First-principles data

## amorphous mixed oxide of indium, gallium and zinc in the atomic proportions 1:3:2, 12 O atoms (those within 4 Å of the defect) at an O vacancy holding one H (charge +1; as H on metal; the missing O was bonded to 1 In, 1 Ga and 2 Zn; nearest metals Ga at 1.7 Å, Zn at 2.1 Å, Zn at 2.3 Å, In at 2.8 Å and Ga at 3.5 Å)
r²SCAN results
remark: not checked against measurements; a learned potential made the glass; without the cell's charged background, about 0.2 eV higher per unit of positive charge
mean initial-state O 1s binding-energy shift (relative to the same atoms without the defect): 0.19 eV

## amorphous mixed oxide of indium, gallium and zinc in the atomic proportions 3:1:2, 15 O atoms (those within 4 Å of the defect) at an O vacancy holding two H (charge 0; as two H on metals; the missing O was bonded to 2 In and 1 Ga; nearest metals In at 1.8 Å, Ga at 2.1 Å, In at 2.4 Å, Ga at 3.1 Å and Zn at 3.4 Å)
r²SCAN results
remark: not checked against measurements; a learned potential made the glass; includes a lasting rearrangement of the glass
mean initial-state O 1s binding-energy shift (relative to the same atoms without the defect): 0.06 eV

## underdense amorphous InGaZnO4 of density 5.24 g/cm³, 96 O atoms, defect-free, melt-quenched sample 1
r²SCAN results
remark: not checked against measurements; a learned potential made the glass
mean initial-state O 1s binding-energy shift (of the 7 bonded to 2 Ga and 1 Zn, relative to the mean of all): -0.04 eV
mean initial-state O 1s binding-energy shift (of the 4 bonded to 1 Ga and 2 Zn, relative to the mean of all): -0.16 eV
mean initial-state O 1s binding-energy shift (of the 12 bonded to 2 In and 1 Ga, relative to the mean of all): -0.13 eV
mean initial-state O 1s binding-energy shift (of the 4 bonded to 2 In, 1 Ga and 1 Zn, relative to the mean of all): 0.43 eV
mean initial-state O 1s binding-energy shift (of the 7 bonded to 2 In and 1 Zn, relative to the mean of all): -0.22 eV
mean initial-state O 1s binding-energy shift (of the 3 bonded to 2 In and 2 Zn, relative to the mean of all): -0.16 eV

## orthorhombic Hf0.5Zr0.5O2 between W(001) electrodes with 6.0 more O per nm², model's 20 O atoms bonded to two Zr and one Hf in the orthorhombic Hf0.5Zr0.5O2 in a stack
PBEsol on r2SCAN geometries results
remark: atoms' shifts narrowly missed their lab check; one small model of the interface; the stack has a lower, rebuilt form; the shift's zero is unsure by a few tenths of an eV
mean initial-state O 1s binding-energy shift (relative to the mean line 3 to 5.5 Å from the metal in the orthorhombic Hf0.5Zr0.5O2): -0.27 eV
lowest initial-state O 1s binding-energy shift (relative to the mean line 3 to 5.5 Å from the metal in the orthorhombic Hf0.5Zr0.5O2): -0.37 eV
highest initial-state O 1s binding-energy shift (relative to the mean line 3 to 5.5 Å from the metal in the orthorhombic Hf0.5Zr0.5O2): -0.08 eV

## amorphous mixed oxide of indium, gallium and zinc in the atomic proportions 2:1:1, 10 O atoms (those within 4 Å of the defect) at an O vacancy (charge +2; the missing O was bonded to 2 In and 1 Zn; nearest metals In at 2.2 Å, Zn at 2.4 Å, In at 2.4 Å, In at 3.1 Å and Zn at 3.2 Å)
r²SCAN results
remark: not checked against measurements; a learned potential made the glass; without the cell's charged background, about 0.2 eV higher per unit of positive charge
mean initial-state O 1s binding-energy shift (relative to the same atoms without the defect): 0.09 eV

## amorphous In2O3, 10 O atoms (those within 4 Å of the defect) at interstitial H (charge -1; as H on metal; nearest metals In at 1.8 Å, In at 2.3 Å, In at 2.5 Å, In at 2.5 Å and In at 3.2 Å)
r²SCAN results
remark: not checked against measurements; a learned potential made the glass; usually not the lowest form at this charge; without the cell's charged background, about 0.2 eV higher per unit of positive charge
mean initial-state O 1s binding-energy shift (relative to the same atoms without the defect): 0.01 eV

## In-Zn-O in the amorphous phase (In:Zn at. ratio 1:1), 11 O atoms (those within 4 Å of the defect) at an O vacancy holding one H (charge +1; as H on metal; the missing O was bonded to 4 In; nearest metals In at 2.1 Å, In at 2.2 Å, In at 2.2 Å, In at 2.4 Å and Zn at 3.5 Å)
r²SCAN results
remark: not checked against measurements; a learned potential made the glass; without the cell's charged background, about 0.2 eV higher per unit of positive charge
mean initial-state O 1s binding-energy shift (relative to the same atoms without the defect): 0.11 eV

## amorphous mixed oxide of indium, gallium and zinc in the atomic proportions 1:4:1, 12 O atoms (those within 4 Å of the defect) at an O vacancy holding one H (charge +1; as H on metal; the missing O was bonded to 1 In and 2 Ga; nearest metals Ga at 1.7 Å, Ga at 1.9 Å, In at 2.2 Å, Ga at 3.4 Å and In at 3.4 Å)
r²SCAN results
remark: not checked against measurements; a learned potential made the glass; without the cell's charged background, about 0.2 eV higher per unit of positive charge
mean initial-state O 1s binding-energy shift (relative to the same atoms without the defect): 0.22 eV

## amorphous In3GaZn2O8 capped with amorphous HfO2, model's 36 O atoms bonded to three Hf in the amorphous HfO2 in a stack
PBEsol on HSE06 geometries results
remark: atoms' shifts narrowly missed their lab check; one small model of the interface; includes this model's interface dipole
mean initial-state O 1s binding-energy shift (relative to the mean line inside the amorphous In3GaZn2O8): -0.33 eV
lowest initial-state O 1s binding-energy shift (relative to the mean line inside the amorphous In3GaZn2O8): -1.17 eV
highest initial-state O 1s binding-energy shift (relative to the mean line inside the amorphous In3GaZn2O8): -0.03 eV

## SiO2 on the polar faces of 4H-SiC (model 4), model's 59 O atoms bonded to two Si in the amorphous SiO2 in a stack
PBEsol on HSE06 geometries results
remark: atoms' shifts narrowly missed their lab check; one small model of the interface
mean initial-state O 1s binding-energy shift (relative to the mean line inside the amorphous SiO2): 0.02 eV
lowest initial-state O 1s binding-energy shift (relative to the mean line inside the amorphous SiO2): -0.49 eV
highest initial-state O 1s binding-energy shift (relative to the mean line inside the amorphous SiO2): 0.48 eV

## Ga-Zn-O in the amorphous phase (Ga:Zn at. ratio 1:2), 12 O atoms (those within 4 Å of the defect) at interstitial H (charge -1; as H on metal; nearest metals Zn at 1.6 Å, Zn at 1.7 Å, Zn at 2.9 Å, Ga at 3.0 Å and Zn at 3.2 Å)
r²SCAN results
remark: not checked against measurements; a learned potential made the glass; usually not the lowest form at this charge; without the cell's charged background, about 0.2 eV higher per unit of positive charge
mean initial-state O 1s binding-energy shift (relative to the same atoms without the defect): -0.06 eV

## W(110)/m-HfO2(010)/W(110) stack with 5.6 extra O atoms per nm², model's 48 O atoms bonded to four Hf in the monoclinic HfO2(010) in a stack
PBEsol on r2SCAN geometries results
remark: atoms' shifts narrowly missed their lab check; one small model of the interface; the shift's zero is unsure by a few tenths of an eV
mean initial-state O 1s binding-energy shift (relative to the mean line 3 to 5.5 Å from the metal in the monoclinic HfO2(010)): 0.25 eV
lowest initial-state O 1s binding-energy shift (relative to the mean line 3 to 5.5 Å from the metal in the monoclinic HfO2(010)): -0.02 eV
highest initial-state O 1s binding-energy shift (relative to the mean line 3 to 5.5 Å from the metal in the monoclinic HfO2(010)): 0.59 eV